Calculated properties

1. an O vacancy with added H near the interface of amorphous ZrO2 on amorphous Al2O3, 0.1 Å into the amorphous Al2O3 from interface 1: HISS (remark: one site in one model; the same calculation in HSE06 missed its lab check) trap energy ET − EV for the +1/0 transition, with respect to the a-ZrO2 valence band 5.18 eV